First-principles data

Within r2SCAN on r2SCAN+rVV10 geometries, the reaction Hf-N + NH3 → Hf-NH2 + H-N of one molecule with one Hf-N bond in glassy Hf₂Si₂O₅N₂ (cleavage of one 2.06 Å bond chosen for a low-lying transition state, between an attacked Hf bonded to 3 O and 2 N and a leaving N bonded to 4 Hf at 94°, 103° and 136° to the cleaved bond) (remark: the same calculation in r2SCAN+rVV10 missed its lab check on reaction energies; a learned potential made the glass; other bonds change too; the search is unsure in glasses with a metal; the attacked bond doesn't fully break) is found to have a reaction energy relative to the gas-phase molecule and the pristine glass (negative = exothermic) of -0.39 eV.
The reaction PH3(g) → PH2* + H* (dissociative adsorption) at the two atoms of one dimer (bare Ge and bare Ge) on clean 2×1 surface of pseudomorphic Si₀.₅Ge₀.₅(001) with the Si in-plane lattice parameter (in-plane strain −2.0%) (2.36 nm² slab cell) was studied in rev-vdW-DF2//r2SCAN+rVV10 (remark: not checked against measurements; one random arrangement of the alloy), where its ΔE_rxn from the separated reactants to the product equals -1.20 eV.
the reaction AlCl2I* → AlClI* + Cl* on Al-terminated Al3Ti(110) was studied in rev-vdW-DF2 (remark: this method puts whole depositions too far uphill), where its reaction energy for separately adsorbed reactants and products equals 0.16 eV.
the reaction Mo(C2H5)Br3* → Mo(C2H4)Br3* + H* on Mo(110) was studied in RPBE//rev-vdW-DF2 (remark: this method puts whole depositions too far uphill), where its reaction energy for separately adsorbed reactants and products equals -0.50 eV.
The reaction O-[C8H11O2Si]* + Ru(EtCp)2 → O-Ru(EtCp)* + [C8H11O2Si]EtCp (Ru(EtCp)2 = bis(ethylcyclopentadienyl)ruthenium) at a full inhibitor layer of trimethoxy(phenyl)silane (bound by SiPh(OMe)3 + H* → SiC8H11O2* + CH4O; 2.1 per nm²), less one molecule per cell, on amorphous SiO2 with 4.1 OH per nm² (1.45 nm² cell) was studied in ωB97M-V//r2SCAN+rVV10 (remark: not checked against measurements; one patch of a glass that a learned potential made; the reference layer relaxed to a lower form; the slab has a lower form), where its reaction energy to the adsorbed products, relative to the separated reactants equals 3.23 eV and its E(separated products) − E(separated reactants) equals 3.90 eV.
Within r2SCAN+rVV10//rev-vdW-DF2, the reaction AlF* → Al* + F* on Al-terminated γ-TiAl(110) (remark: this method puts whole depositions too far uphill; the slab's lower magnetic state isn't used) is found to have a reaction energy for separately adsorbed reactants and products of 0.96 eV.
NH₃* + Cl* → NH₂* + HCl* on Al-terminated Al₃Ta(110) was studied in RPBE//rev-vdW-DF2 (remark: not checked against measurements), where its reaction energy for separately adsorbed reactants and products equals 0.99 eV.
Within r2SCAN+rVV10, the etch step CCl4(g) → CCl3 (near the surface, with no covalent bond to it) + Cl (on 2 Hf), where the CCl3 is held as a cation (CCl4 breaking its C-Cl bond) on clean monoclinic HfO₂(001) surface (lateral cell area of 1.06 nm²) (remark: not checked against measurements; the product is barely a minimum; the surface is metastable, as it has a lower form) is found to have a ΔE from the separated reactants to the product of -0.18 eV.
The etch step (*N)3Si(NH2) + HF(g) → (*N)2SiF(NH2) + *NH (HF breaking the Si-N back bond) on amorphous Si₃N₄ substrate covered with NH₂ at 4.3 per nm² and NH at 4.3 per nm² (Si site, reactant r(Si-N) = 1.73, 1.73, 1.79, 1.79 Å, rupture of the 1.79 Å bond, A_cell = 1.16 nm²) was studied in HSE06-D3(BJ)//r2SCAN+rVV10 (remark: not checked against measurements; its edge-sharing tetrahedra may be unusually reactive; one patch of a glass that a learned potential made; one site of one small amorphous model; the surface is metastable, as it has a lower form), where its reaction energy ΔE_r (product relative to isolated reactants) equals -1.64 eV.
Within optB88-vdW//rev-vdW-DF2, the bond scission of adsorbed SiCl₃OCH₃ that gives CH₃O* and SiCl₃* on the Si-terminated (10-12) surface of TaSi₂ (remark: not checked against measurements) is found to have a reaction energy for separately adsorbed reactants and products of -0.69 eV.
The reaction Al-O + H2O → Al-OH + H-O of one molecule with one Al-O bond in glassy Al₂O₃ (one representative bond, d(Al–O) = 1.78 Å, forming ∠Al–O–Al = 129° and 136°, attacked Al bound to 5 O, leaving O to 3 Al) was studied in PBE0-D3(BJ) on r2SCAN+rVV10 geometries (remark: the same calculation in r2SCAN+rVV10 missed its lab check on reaction energies; a learned potential made the glass; other bonds change too; the search is unsure in glasses with a metal; the attacked bond doesn't fully break), where its reaction energy relative to the gas-phase molecule and the pristine glass (negative = exothermic) equals 0.37 eV.
Within optB88-vdW//rev-vdW-DF2, the reaction NO* → N* + O* on Si-terminated tetragonal MoSi2(112) (remark: not checked against measurements; the surface itself rearranges) is found to have a reaction energy for separately adsorbed reactants and products of -2.75 eV.
the reaction CH3C(C)NCHCHN* → CH3CC* + NCHCHN* on Al/Ni-terminated NiAl(110) was studied in RPBE//rev-vdW-DF2 (remark: not checked against measurements), where its reaction energy for separately adsorbed reactants and products equals 0.05 eV.
The reaction BuSH → SBu* + H* (by S-H scission; BuSH = butanethiol) on Cu2O(100) with 5.6 bridging OH per nm² (a model of copper's native oxide) (1.43 nm² cell) was studied in HSE06-D3(BJ)//r2SCAN+rVV10 (remark: not checked against measurements), where its ΔE_rxn (separated reactants → adsorbed products, surface annealed) equals -1.87 eV.
Within RPBE//rev-vdW-DF2, the decomposition of surface-bound CH₃CH to surface-bound CH₃C and hydrogen adatom on Ru(10-11) (remark: not checked against measurements) is found to have a reaction energy for separately adsorbed reactants and products of -0.80 eV.
Within rev-vdW-DF2, *AlClF → *AlF + *Cl on the Al/Ir-terminated IrAl(110) facet (remark: this method puts whole depositions too far uphill) is found to have a reaction energy for separately adsorbed reactants and products of 0.26 eV.